First-principles data

Compound  Symmetry  System  Theory  Result  lab value
Cu3AsSe4  I-42m  +1.5% biaxial strain in the (110) plane, other dimensions held  r2SCAN  mean NN distance 2.416 angstrom; shortest Se nearest-neighbour distance 2.403 angstrom; d_max from Se to its first coordination shell 2.485 angstrom  -
W2TiS2Se4  P3m1  -2.4% uniaxial strain along [11-20]  r2SCAN+rVV10  calculated electronic band gap 0.0 eV  -
Sr₄CaZn  P4/mmm  -3.6% biaxial strain in the (001) plane  AM05  electronic density of states near the Fermi level (within about 0.2 eV) 0.828 states/eV per atom  -
MgB₂GeO₆  R3̄  -  PET-MAD-S 1.6 (machine-learned potential)  cell volume per atom 9 Å³/atom  -
Ga₃Al₂As₅  I4̄m2  +3% uniaxial strain along [100]  PBEsol  elastic strain energy 6.476 meV per atom; longitudinal stress in uniaxial tension (+) or compression (−) 3.050 GPa; directionally averaged hole effective mass (harmonic mean) 0.139 m₀  -
Mg₂Pb₅S₅Se₂  Cm  -  TPSS  calculated electronic band gap 0.6 eV  -
antifluorite dimagnesium carbide  -  -2.25% biaxial strain in the (001) plane  DD-r2SCANH  calculated Eg^dir 2.891 eV  -
MnNi₂In₃  P4/mmm  -  r2SCAN  magnetic moment per atom 0.0 μ_B/atom  -
KRbNaHoF6  P4/nmm  -  PBEsol+SOC  largest local magnetic moment (spin contribution) 3.746 μ_B; max. abs. orbital moment on a single atom 3.185 μ_B; energy per atom referenced to the F4̄3m atomic arrangement 49.74 meV per atom  -
MgZnS₂  P3m1  -  PBEsol  lowest zone-center optical phonon frequency (negative if imaginary) 74.23 cm⁻¹  -
LiAsO2  P21/m  -  rev-vdW-DF2  lowest zone-center optical phonon frequency (negative if imaginary) 32.88 cm⁻¹  -
BaHg2P2  P-3m1  -  PBEsol  stiffness matrix element C33 89.51 GPa; stiffness matrix element C44 10.59 GPa; Poisson's ratio (Hill) 0.329; longitudinal acoustic velocity (polycrystalline average) 3.324 km s⁻¹; polycrystalline transverse sound velocity 1.679 km s⁻¹; Debye characteristic temperature from elastic data 192.0 K  -
C₃H₆N₈  P1̄  -  HSE06+D3(BJ)  CBM effective mass 3.78 m₀  -
cobalt (Co)  P4₁32  -2.4% biaxial strain in the (001) plane  PBEsol  magnetic moment per atom 1.6 μ_B/atom  unstrained Co (P63/mmc): saturation moment per atom = 1.72 μB (extrapolated to 0 K)
CoPt₂Cu₂Al  Fmm2  at 12 GPa  EV93  electronic density of states near the Fermi level (within about 0.2 eV) 0.763 states/eV per atom; spin polarization P close to the Fermi level -29.06 %; largest local magnetic moment (spin contribution) 1.294 μ_B  -
C₂₃H₁₁F₅O₂S₂  P1̄  at 1 GPa  HSE06+D3(BJ)  calculated Eg^dir 2.373 eV  -